Zn2Hg2Se2TeS (space group R3m, No. 160)
functional: DFT-LDA
remark: doubtful: the cell and its end members may not have kept one structure
energy of mixing from HgZnSeTe and HgZnSeS in the R3m structure: 20.45 meV/atom